Relaxed structures from a DFT study of Me-amd adsorbed on Si-terminated NiSi2(111) precovered with 5.2 Cl per nm²

They can include metastable forms and reference structures, such as a clean host or a free molecule. Learned potentials proposed many of the starting structures, and made any amorphous part.

A slab (C4Cl6H9N2Ni36Si72), relaxed in rev-vdW-DF2 with the first 54 atoms held:
129
Lattice="11.5344 0 0 -5.7672 9.9891 0 0 0 27.5" pbc="T T F"
Si 0 2.22 6
Si 3.845 2.22 6
Si 7.69 2.22 6
Si -1.922 5.55 6
Si 1.922 5.55 6
Si 5.767 5.55 6
Si -3.845 8.879 6
Si 0 8.879 6
Si 3.845 8.879 6
Ni 1.922 1.11 6.785
Ni 5.767 1.11 6.785
Ni 9.612 1.11 6.785
Ni 0 4.44 6.785
Ni 3.845 4.44 6.785
Ni 7.69 4.44 6.785
Ni -1.922 7.769 6.785
Ni 1.922 7.769 6.785
Ni 5.767 7.769 6.785
Si 0 0 7.57
Si 3.845 0 7.57
Si 7.69 0 7.57
Si -1.922 3.33 7.57
Si 1.922 3.33 7.57
Si 5.767 3.33 7.57
Si -3.845 6.659 7.57
Si 0 6.659 7.57
Si 3.845 6.659 7.57
Si 1.922 1.11 9.139
Si 5.767 1.11 9.139
Si 9.612 1.11 9.139
Si 0 4.44 9.139
Si 3.845 4.44 9.139
Si 7.69 4.44 9.139
Si -1.922 7.769 9.139
Si 1.922 7.769 9.139
Si 5.767 7.769 9.139
Ni 0 0 9.924
Ni 3.845 0 9.924
Ni 7.69 0 9.924
Ni -1.922 3.33 9.924
Ni 1.922 3.33 9.924
Ni 5.767 3.33 9.924
Ni -3.845 6.659 9.924
Ni 0 6.659 9.924
Ni 3.845 6.659 9.924
Si 0 2.22 10.709
Si 3.845 2.22 10.709
Si 7.69 2.22 10.709
Si -1.922 5.55 10.709
Si 1.922 5.55 10.709
Si 5.767 5.55 10.709
Si -3.845 8.879 10.709
Si 0 8.879 10.709
Si 3.845 8.879 10.709
Si -1.892 3.315 12.299
Si 1.946 3.3 12.29
Si 5.804 3.309 12.301
Si 0.03 6.642 12.297
Si -3.805 6.662 12.302
Si 3.883 6.654 12.29
Si -5.74 9.973 12.285
Si -1.905 9.953 12.302
Si 1.951 9.971 12.299
Ni 0.028 2.196 13.033
Ni 3.869 2.179 13.014
Ni 7.728 2.198 13.039
Ni -1.882 5.538 13.033
Ni 1.955 5.531 13.025
Ni 5.815 5.549 13.014
Ni 0.03 8.85 13.033
Ni 3.88 8.866 13.033
Ni -3.834 8.873 13.077
Si 3.89 4.413 13.73
Si 5.795 1.083 13.823
Si 0.027 4.413 13.837
Si 7.727 4.429 13.823
Si 1.959 7.76 13.837
Si 1.947 1.104 13.9
Si 9.65 1.088 13.857
Si -1.902 7.758 13.858
Si 5.785 7.751 13.9
Si 1.995 5.508 15.438
Si 0.039 2.202 15.476
Si 3.903 2.155 15.478
Si 7.746 2.187 15.51
Si -1.858 5.539 15.519
Si 5.852 5.532 15.478
Si 0.042 8.829 15.519
Si -3.839 8.876 15.539
Si 3.88 8.854 15.476
Ni 3.961 4.372 15.944
Ni 5.825 1.057 16.073
Ni 9.664 1.08 16.124
Ni 0.074 4.424 16.095
Ni 7.764 4.417 16.073
Ni 1.973 7.712 16.095
Ni -1.905 7.759 16.11
Ni 1.962 1.14 16.195
Ni 5.761 7.721 16.195
Si 5.833 3.292 16.915
Si -1.864 3.317 16.973
Si 2.076 3.467 16.959
Si 3.802 6.458 16.959
Si -3.803 6.622 17.003
Si 0.043 6.634 16.994
Si 1.963 9.945 16.973
Si -5.734 9.97 16.963
Si -1.869 9.972 17.003
N 2.311 3.934 18.723
N 3.517 6.021 18.724
H 0.966 2.34 18.962
Cl 5.794 3.315 19.021
H 4.23 7.981 18.964
Cl 3.911 0 19.105
Cl 7.718 0.001 19.073
Cl 9.624 3.305 19.073
Cl -3.81 6.603 19.105
Cl 0.04 6.637 19.104
C 2.993 4.932 19.328
C 1.629 2.947 19.592
C 4.033 7.103 19.594
H 2.347 2.263 20.068
H 4.984 6.821 20.07
H 1.004 3.45 20.341
H 3.286 7.394 20.343
C 3.133 4.85 20.824
H 3.161 3.811 21.163
H 4.05 5.341 21.162
H 2.277 5.347 21.311

A slab (C4Cl6H9N2Ni36Si72), relaxed in rev-vdW-DF2 with the first 54 atoms held:
129
Lattice="11.5344 0 0 -5.7672 9.9891 0 0 0 27.5" pbc="T T F"
Si 0 2.22 6
Si 3.845 2.22 6
Si 7.69 2.22 6
Si -1.922 5.55 6
Si 1.922 5.55 6
Si 5.767 5.55 6
Si -3.845 8.879 6
Si 0 8.879 6
Si 3.845 8.879 6
Ni 1.922 1.11 6.785
Ni 5.767 1.11 6.785
Ni 9.612 1.11 6.785
Ni 0 4.44 6.785
Ni 3.845 4.44 6.785
Ni 7.69 4.44 6.785
Ni -1.922 7.769 6.785
Ni 1.922 7.769 6.785
Ni 5.767 7.769 6.785
Si 0 0 7.57
Si 3.845 0 7.57
Si 7.69 0 7.57
Si -1.922 3.33 7.57
Si 1.922 3.33 7.57
Si 5.767 3.33 7.57
Si -3.845 6.659 7.57
Si 0 6.659 7.57
Si 3.845 6.659 7.57
Si 1.922 1.11 9.139
Si 5.767 1.11 9.139
Si 9.612 1.11 9.139
Si 0 4.44 9.139
Si 3.845 4.44 9.139
Si 7.69 4.44 9.139
Si -1.922 7.769 9.139
Si 1.922 7.769 9.139
Si 5.767 7.769 9.139
Ni 0 0 9.924
Ni 3.845 0 9.924
Ni 7.69 0 9.924
Ni -1.922 3.33 9.924
Ni 1.922 3.33 9.924
Ni 5.767 3.33 9.924
Ni -3.845 6.659 9.924
Ni 0 6.659 9.924
Ni 3.845 6.659 9.924
Si 0 2.22 10.709
Si 3.845 2.22 10.709
Si 7.69 2.22 10.709
Si -1.922 5.55 10.709
Si 1.922 5.55 10.709
Si 5.767 5.55 10.709
Si -3.845 8.879 10.709
Si 0 8.879 10.709
Si 3.845 8.879 10.709
Si -1.895 3.312 12.298
Si 1.946 3.299 12.299
Si 5.805 3.306 12.296
Si 0.027 6.645 12.294
Si -3.804 6.66 12.306
Si 3.884 6.651 12.292
Si -5.743 9.972 12.3
Si -1.907 9.956 12.303
Si 1.947 9.972 12.284
Ni 0.023 2.198 13.032
Ni 3.876 2.179 13.018
Ni 7.724 2.193 13.04
Ni -1.886 5.538 13.035
Ni 1.953 5.534 13.026
Ni 5.819 5.544 13.012
Ni 0.028 8.857 13.034
Ni 3.869 8.865 13.03
Ni -3.833 8.869 13.073
Si 3.89 4.413 13.732
Si 5.797 1.082 13.848
Si 0.026 4.416 13.836
Si 7.728 4.42 13.832
Si 1.95 7.757 13.841
Si 1.944 1.103 13.892
Si 9.65 1.087 13.869
Si -1.897 7.758 13.857
Si 5.779 7.754 13.888
Si 1.996 5.51 15.436
Si 0.039 2.207 15.517
Si 3.908 2.159 15.484
Si 7.748 2.175 15.479
Si -1.862 5.537 15.525
Si 5.859 5.524 15.477
Si 0.035 8.838 15.479
Si 3.868 8.851 15.472
Si -3.843 8.876 15.578
Ni 3.963 4.377 15.947
Ni 5.828 1.056 16.115
Ni 9.664 1.073 16.141
Ni 0.076 4.432 16.096
Ni 7.767 4.402 16.083
Ni 1.957 7.718 16.109
Ni -1.907 7.76 16.111
Ni 1.967 1.142 16.169
Ni 5.754 7.718 16.159
Si 5.834 3.295 16.925
Si 3.805 6.464 16.948
Si 1.966 9.938 16.942
Si -1.862 3.312 16.985
Si 2.076 3.469 16.968
Si -3.816 6.619 17.005
Si 0.031 6.639 16.989
Si -5.729 9.958 17.024
Si -1.875 9.972 17.009
N 2.329 3.944 18.728
N 3.431 6.077 18.699
H 3.831 8.123 18.9
H 1.069 2.291 18.992
Cl 5.776 3.322 19.034
Cl -1.866 3.304 19.085
Cl 0.024 6.645 19.102
Cl 7.692 6.593 19.101
Cl -5.703 9.934 19.142
Cl -1.824 9.959 19.11
C 2.962 4.974 19.321
C 3.793 7.235 19.544
C 1.717 2.925 19.606
H 4.786 7.119 20.002
H 2.475 2.269 20.06
H 3.026 7.419 20.308
H 1.088 3.392 20.374
C 3.116 4.916 20.817
H 3.985 5.491 21.145
H 3.244 3.883 21.154
H 2.22 5.327 21.313
